Computed values

According to GGA-PBEsol, Co<sub>2</sub>In<sub>3</sub> (P-3m1) has a compression modulus of 115 GPa. According to HSEsol, MnNbAl (P63/mmc) has a compression modulus of 121 GPa. At the PET-OMat-S (machine-learned potential) level, ScNbRh4 (F-43m) shows a compression modulus of 201 GPa. At the PET-MAD-S 1.6 (machine-learned potential) level, VSiC2 (R3m) shows a compression modulus of 222 GPa.